First-principles data

compound, space group, case, theory, result
LaPdAuAg, No. 160, -, r²SCAN, density of states within about 0.2 eV of the Fermi energy 0.369 states/eV per atom; mean magnitude of the group velocity on the Fermi surface 5.813 10⁵ m/s
hcp barium(10-10) surface, No. 194, 11.3 Å thin film, LDA, surface energy 0.43 J/m2
HfPd6Ag, No. 123, "Au on the Ag site, on 1 of 4 sublattice sites", vdW-DF2, density of states within about 0.4 eV of the Fermi energy 0.768 states/eV per atom
ThSe2Cl2, No. 12, "sheet, 1 monolayer", vdW-DF-cx, calculated VBM–CBM gap 1.95 eV